DFT results

- Sc4ZrFe5 (P4/mmm): PBEsol+DMFT maximum PM-phase persistent d-shell moment 1.427 μ_B, largest instantaneous d-shell moment m_inst 2.140 μ_B, ratio of the quasiparticle effective mass to the band mass 2.225
- Nb2GaCl6 (C2/m): PBEsol+DMFT maximum PM-phase persistent d-shell moment 0.020 μ_B, largest instantaneous d-shell moment m_inst 1.597 μ_B, ratio of the quasiparticle effective mass to the band mass 1.116
- TiAlO3 (Pnma, no. 62): PBEsol+DMFT maximum PM-phase persistent d-shell moment 0.970 μ_B, largest instantaneous d-shell moment m_inst 1.320 μ_B
- Ir2Co3PtAl2 (Pmmm, no. 47), ε_biax = -1% in the (001) plane: PBEsol+DMFT maximum PM-phase persistent d-shell moment 0.751 μ_B, largest instantaneous d-shell moment m_inst 1.609 μ_B, ratio of the quasiparticle effective mass to the band mass 1.786